Calculated properties

| formula | symmetry | functional | result |
|---|---|---|---|
| KAlSi | P4/nmm | r²SCAN | shear modulus 19.6 GPa; modulus of elasticity 47 GPa |
| MnPdZn | P4/mmm | r²SCAN | ρ_calc 8.72 g/cm³; decomposition energy ΔEd (compound minus competing phases) 28 meV/atom; cohesion energy 3.33 eV per atom; DOS(EF) 0.30 per eV per atom |
| Cs4Pb8Sn | I4mm | HSE06 | calculated minimum direct energy gap 1.53 eV |
| CuHfMoS4 | Imma | r²SCAN | calculated energy gap 0.4 eV |
| Mg3SbAs | P3m1 | HSE06+D3 | calculated energy gap 1.0 eV |
| Li2AgSiO4 | C2/c | r²SCAN | shear modulus 45 GPa; modulus of elasticity 117 GPa |
| LiZr10CoPd10Pb10 (010) surface | C222 | PBEsol | surface energy 1.4 J/m² |
| Mg3ZrO5 | C2/m | r²SCAN | net spin moment 0.0 μB per atom |